Simulation summary

ordered Si0.5Ge0.5 [P3m1] (+1.6% equibiaxial strain in (0001), other strain components zero) was studied in PBEsol, where its elastic strain energy equals 6.871 meV per atom and its mean in-plane stress σ∥ (positive = tensile) equals 3.131 GPa.

Within PBE, a 2D slab of V2O5 (+3% uniaxial strain along the shortest lattice vector) is found to have an elastic strain energy of 4.836 meV per atom and a uniaxial stress (tension positive) of 1.842 N/m.

Pd4GeSi3 [Pm] (+1.2% biaxial strain in the (001) plane) was studied in PET-OMat-S (machine-learned potential), where its elastic strain energy equals 2.396 meV per atom and its mean in-plane stress σ∥ (positive = tensile) equals 2.011 GPa.

Within PET-OMat-S (machine-learned potential), PtPd2NiSi2 [P-4m2] (-1.5% biaxial strain in the (100) plane) is found to have an elastic strain energy of 4.669 meV per atom and a mean in-plane stress σ∥ (positive = tensile) of -3.430 GPa.

Within Stillinger-Weber (force field), wurtzite CdS [P63mc] (-2% uniaxial strain along [11-20]) is found to have an elastic strain energy of 3.355 meV per atom and a uniaxial stress (tension positive) of -2.178 GPa.

Within PBE, PbSrHf2O6 [Pmm2] (+0.75% shear strain between [010] and [100]) is found to have an elastic strain energy of 0.198 meV per atom and a tangential stress of 0.582 GPa.

Within PET-OMAD-S (machine-learned potential), MgAl2S2Se2 [I4_1md] (+3.6% isotropic strain within the (001) plane) is found to have an elastic strain energy of 10.47 meV per atom and a mean in-plane stress σ∥ (positive = tensile) of 2.227 GPa.

Within GFN1-xTB (tight binding), GeSi2N4 [P2_1/m] (-0.8% isotropic strain within the (001) plane) is found to have an elastic strain energy of 1.447 meV per atom and a mean in-plane stress σ∥ (positive = tensile) of -2.466 GPa.

LuGaO3 [P6_3/mmc] (+1% isotropic strain within the (0001) plane) was studied in PBE, where its elastic strain energy equals 1.621 meV per atom and its mean in-plane stress σ∥ (positive = tensile) equals 2.217 GPa.

Within SevenNet-l3i5 (machine-learned potential), FeCrSi2 [P21] (-1.5% uniaxial strain along [100]) is found to have an elastic strain energy of 1.446 meV per atom and a uniaxial stress (tension positive) of -2.686 GPa.

Within PBEsol, CsI [Fm-3m] (+1% biaxial strain in the (111) plane) is found to have an elastic strain energy of 0.321 meV per atom and a mean in-plane stress σ∥ (positive = tensile) of 0.096 GPa.

tetragonal BaTiO3 (uniaxial strain ε = -0.5% along [001]) was studied in rigid-ion Morse (force field) (remark: doubtful), where its elastic strain energy equals 0.134 meV per atom and its uniaxial stress (tension positive) equals -0.672 GPa.

Within PBEsol, orthorhombic tridymite (SiO2) [C2221] (+4.5% uniaxial strain along [010], other dimensions held) is found to have an elastic strain energy of 7.026 meV per atom, a uniaxial stress (tension positive) of 3.347 GPa and a directionally averaged hole effective mass (harmonic mean) of 2.157 m0.

Within PET-MAD-S 1.6 (machine-learned potential), Hf2CuAl3 [Cm] (-2% biaxial strain in the (001) plane) is found to have an elastic strain energy of 11.35 meV per atom and a mean in-plane stress σ∥ (positive = tensile) of -5.599 GPa.

Within rVV10, ordered WSe0.5Te1.5 [P3m1] (+3.6% equibiaxial strain in (0001), other strain components zero) is found to have an elastic strain energy of 30.56 meV per atom and a mean in-plane stress σ∥ (positive = tensile) of 5.019 GPa.

ordered Hf0.5Zr0.5O2 [P-4m2] (uniaxial strain ε = +1.2% along [001]) was studied in PET-MAD-S 1.6 (machine-learned potential), where its elastic strain energy equals 1.465 meV per atom and its uniaxial stress (tension positive) equals 3.406 GPa.

Within PBEsol, ordered AlP0.8As0.2 [I-4] (uniaxial strain ε = +1.2% along [001]) is found to have an elastic strain energy of 0.754 meV per atom and a uniaxial stress (tension positive) of 0.995 GPa.

Within PBEsol, ScCu2InO4 [C2/m] (-2.25% isotropic strain within the (001) plane) is found to have an elastic strain energy of 9.907 meV per atom and a mean in-plane stress σ∥ (positive = tensile) of -5.248 GPa.

Mg4Zn3O7 [Imm2] (+3% equibiaxial strain in (010), other strain components zero) was studied in rigid-ion Morse (force field), where its elastic strain energy equals 19.15 meV per atom and its mean in-plane stress σ∥ (positive = tensile) equals 9.946 GPa.

Within rigid-ion Morse (force field), ordered Ge0.25Si0.75O2 [C2] (uniaxial strain ε = -1.5% along [010]) is found to have an elastic strain energy of 0.411 meV per atom and a uniaxial stress (tension positive) of -0.619 GPa.

Within PBEsol, Cu2InGaTe4 [I-4] (-1.5% uniaxial strain along [001]) is found to have an elastic strain energy of 0.848 meV per atom and a uniaxial stress (tension positive) of -0.604 GPa.

ordered Cd0.5Zn0.5S [P3m1] (+2% strain along the [0001] axis, no transverse cell relaxation) was studied in SevenNet-l3i5+D3(BJ) (machine-learned potential), where its elastic strain energy equals 3.283 meV per atom and its uniaxial stress (tension positive) equals 2.344 GPa.

ordered PbS0.875Se0.125 [P2/m] (+1.5% equibiaxial strain in (001), other strain components zero) was studied in r²SCAN, where its elastic strain energy equals 4.528 meV per atom and its mean in-plane stress σ∥ (positive = tensile) equals 1.803 GPa.

SiC7 [P-43m] (+2% biaxial strain in the (001) plane, other dimensions held) was studied in Tersoff (force field), where its elastic strain energy equals 14.29 meV per atom and its mean in-plane stress σ∥ (positive = tensile) equals 16.31 GPa.

Within LDA, cubic SrTiO3 (-2% isotropic strain within the (111) plane) is found to have an elastic strain energy of 12.08 meV per atom and a mean in-plane stress σ∥ (positive = tensile) of -8.430 GPa.

CuBiOTe [P4/nmm] (-3% uniaxial strain along [001]) was studied in PET-OMAD-S (machine-learned potential), where its elastic strain energy equals 3.028 meV per atom and its uniaxial stress (tension positive) equals -1.635 GPa.

Within MACE-MPA-0 (machine-learned potential), 2H-AlN (-0.5% isotropic strain within the (10-10) plane) is found to have an elastic strain energy of 0.559 meV per atom and a mean in-plane stress σ∥ (positive = tensile) of -1.663 GPa.

Within PET-OMAD-S (machine-learned potential), RbAlO2 [Fd-3m] (-1.5% isotropic strain within the (110) plane) is found to have an elastic strain energy of 4.449 meV per atom and a mean in-plane stress σ∥ (positive = tensile) of -2.958 GPa.

Bi2Ru2O7 pyrochlore (-1% isotropic strain within the (110) plane) was studied in LDA, where its elastic strain energy equals 3.075 meV per atom and its mean in-plane stress σ∥ (positive = tensile) equals -4.033 GPa.

TaMnCoAl [F-43m] (uniaxial strain ε = -0.75% along [110]) was studied in PW91, where its elastic strain energy equals 0.741 meV per atom and its uniaxial stress (tension positive) equals -2.323 GPa.

Within PET-MAD-S 1.6+D3(BJ) (machine-learned potential), Al3V3N8 [R-3m] (-4.5% biaxial strain in the (0001) plane) is found to have an elastic strain energy of 55.36 meV per atom and a mean in-plane stress σ∥ (positive = tensile) of -21.87 GPa.

Within MACE-MPA-0 (machine-learned potential), inverse trirutile Cr2TeO6 (+1.5% isotropic strain within the (001) plane) (remark: not the ground state) is found to have an elastic strain energy of 4.642 meV per atom and a mean in-plane stress σ∥ (positive = tensile) of 4.480 GPa.